First-principles data

r²SCAN run on YbRuGe (space group P4/nmm) finished: volume = 19.8 Å³ per atom
r²SCAN run on BaSr2Au9 (space group R-3m) finished: volume = 22.5 Å³ per atom
r²SCAN run on Mg3NiIn (space group Pmma) finished: volume = 19.2 Å³ per atom
r²SCAN run on Rh2PdSn (space group P4/mmm) finished: volume = 15.4 Å³ per atom
r2SCAN+rVV10 run on RbK2Bi (space group P-6m2) finished: volume = 46.1 Å³ per atom
r²SCAN run on ordered K1.5Na0.5CeO3 (space group C2/m) finished: volume = 16.7 Å³ per atom
r²SCAN run on CaEuH2Br2 (space group P4mm) finished: volume = 20.4 Å³ per atom
r²SCAN run on ordered W0.5Mo0.5 (space group Cmmm) finished: volume = 15.8 Å³ per atom
r2SCAN+rVV10 run on C14H15F6IrO (space group P-1) finished: volume = 9.7 Å³ per atom
r²SCAN run on La2Pd3 (space group Cmce) finished: volume = 22.7 Å³ per atom
r²SCAN run on V5Al4 (space group I4/mmm) finished: volume = 14.2 Å³ per atom
r2SCAN+U run on KFeBP2O8(OH) (space group P21/c) finished: volume = 12.1 Å³ per atom